First-principles data

At the r2SCAN+rVV10 with HSE06 band edges level, P_Se in rhombohedral dibismuth triselenide (Wyckoff 6c, CN = 3 (Bi), d_avg = 2.85 Å, growth conditions minimizing the formation energy, with μ_P − μ_P(element) = 0 eV and μ_Se − μ_Se(element) = -0.73 eV) (remark: an unsure finite-size correction; not checked against measurements) shows a formation energy E_f of the defect with charge +5 for a Fermi level at the top of the valence band of 0.27 eV.

At the r2SCAN+rVV10 with HSE06 band edges + a hydrogenic model with r2SCAN's band mass level, Mg_Ga in tetragonal Al1 Ga1 Sb2 (P-4m2) (atomically ordered alloy, growth limit most favourable to defect formation, magnesium and gallium chemical potentials of -0.82 and -0.41 eV, respectively, measured from the elements) (remark: not checked against measurements) shows a formation energy E_f of the defect with charge 0 for a Fermi level at the top of the valence band of 0.91 eV.

According to r2SCAN with HSE06 band edges, Ce on Al's site in GaAl3P4 (P-43m) (an ordered alloy, in the growth that favours it most, with chemical potentials relative to the elements of -2.51 eV for Ce and -0.44 eV for Al) (remark: not converged with the cell's size; not checked against measurements) has a formation energy E_f of the defect with charge +2 for a Fermi level at the top of the valence band of 2.52 eV.

According to r2SCAN with HSE06 band edges, In_Zn in cubic Mg1 Se8 Zn7 (F-43m) (ordered alloy, 4-fold Se-coordinated 4b site, mean host bond length 2.47 Å, optimal growth conditions for incorporation on this site, μ(In) = 0 eV and μ(Zn) = -0.34 eV with respect to the elements) (remark: not checked against measurements) has a formation energy E_f of the defect with charge +1 for a Fermi level at the top of the valence band of -1.25 eV, a formation energy E_f of the defect with charge -1 for a Fermi level at the top of the valence band of 3.96 eV and a defect formation energy E^f for a mid-gap Fermi level of 0.00 eV.

At the r2SCAN with HSE06 band edges level, Mg_Al in cubic Al8 As7 Sb1 (F-43m) (site 16e of an ordered alloy, neighbours 3×As and 1×Sb, ⟨d⟩ = 2.49 Å, most favourable growth regime, elemental-referenced chemical potentials of -0.86 eV (Mg) and -0.54 eV (Al)) (remark: not checked against measurements) shows a formation energy E_f of the defect with charge 0 for a Fermi level at the top of the valence band of 1.21 eV, a formation energy E_f of the defect with charge -1 for a Fermi level at the top of the valence band of 1.68 eV and a defect formation energy E^f for a mid-gap Fermi level of 0.85 eV.

According to r2SCAN+rVV10 with HSE06 band edges, Ta_i in rhombohedral Bi3 Sb1 Te6 (R-3m) (ordered phase of the alloy, optimal growth conditions for incorporation, Ta chemical potential -0.84 eV relative to its elemental reference) (remark: a lower state may be missing; not checked against measurements) has a formation energy E_f of the defect with charge +4 for a Fermi level at the top of the valence band of 1.24 eV, a formation energy E_f of the defect with charge +3 for a Fermi level at the top of the valence band of 1.42 eV, a formation energy E_f of the defect with charge +2 for a Fermi level at the top of the valence band of 1.83 eV, a formation energy E_f of the defect with charge +1 for a Fermi level at the top of the valence band of 2.24 eV and a defect formation energy E^f for a mid-gap Fermi level of 2.47 eV.

At the r2SCAN with HSE06 band edges level, Sr on Al's site in ScAl7N8 (Cm) (an ordered alloy, on the 2a site with 4 N neighbours at a mean 1.91 Å, in the growth that favours it most, with chemical potentials relative to the elements of -0.75 eV for Sr and -2.23 eV for Al) (remark: the host itself is unstable; the chemical potentials are unsure; not converged with the cell's size; not checked against measurements) shows a formation energy E_f of the defect with charge -1 for a Fermi level at the top of the valence band of 5.08 eV and a defect formation energy E^f for a mid-gap Fermi level of 2.41 eV.

At the r2SCAN with HSE06 band edges level, Au on Mg's site in MgZn3Se4 (P-43m) (an ordered alloy, in the growth that favours it most, with chemical potentials relative to the elements of 0 eV for Au and -2.68 eV for Mg) (remark: not checked against measurements) shows a formation energy E_f of the defect with charge +2 for a Fermi level at the top of the valence band of 0.77 eV, a formation energy E_f of the defect with charge +1 for a Fermi level at the top of the valence band of 0.71 eV, a formation energy E_f of the defect with charge -1 for a Fermi level at the top of the valence band of 2.28 eV and a defect formation energy E^f for a mid-gap Fermi level of 0.96 eV.

According to HSE06, Rh_In in tetragonal Al1 In1 P2 (P-4m2) (using elemental reference phases for the atomic chemical potentials) (remark: a hybrid suits this metal reservoir poorly; not checked against measurements) has a formation energy E_f of the defect with charge -2 for a Fermi level at the top of the valence band of 4.38 eV.

At the HSE06 level, B_O in α-quartz germanium(IV) oxide (P3121) (using elemental reference phases for the atomic chemical potentials) (remark: not checked against measurements) shows a formation energy E_f of the defect with charge +1 for a Fermi level at the top of the valence band of 0.41 eV.

At the HSE06 level, Mn_In in cubic Al1 As4 In3 (P-43m) (ordered alloy, chemical potentials referenced to the elemental phases) (remark: not converged with the cell's size; a hybrid suits this metal reservoir poorly; not checked against measurements) shows a formation energy E_f of the defect with charge 0 for a Fermi level at the top of the valence band of 0.33 eV.

According to r2SCAN with HSE06 band edges, Ga_Zr in orthorhombic perovskite lead(II) zirconate (Pbam) (growth conditions chosen to minimise the dopant's formation energy, chemical potentials of -3.57 eV (Ga) and -9.04 eV (Zr) referenced to the elements) (remark: not checked against measurements) has a formation energy E_f of the defect with charge -1 for a Fermi level at the top of the valence band of 1.98 eV and a defect formation energy E^f for a mid-gap Fermi level of 0.05 eV.